ZnTe [F-43m], vacancy of Zn, in its lowest form at each charge by DFT-HSE06 (remark: the spin is unsure; a charge isn't stable at this strain; not checked against measurements) => charge transition level ε(0/-1) relative to the VBM at +2% biaxial strain in the (001) plane, most favorable defect orientation 0.417 eV